First-principles data

formula & system & theory & remark & ¹⁴N nuclear quadrupole coupling constant [MHz] & spin density integrated over the atom's Voronoi cell [electrons] \\
\hline
2H-aluminum nitride & Zr_Al-Hf_Al associate, charge 0, spin 1, about Cs symmetry, nucleus: N with 3 Al at 1.89 to 1.90 Å, 1 Hf at 2.10 Å and 1 Zr at 2.79 Å, 2.79 Å from the atom with the most spin & r2SCAN on HSE06 geometries & the ground state is unsure & -1.06 & 0.089 \\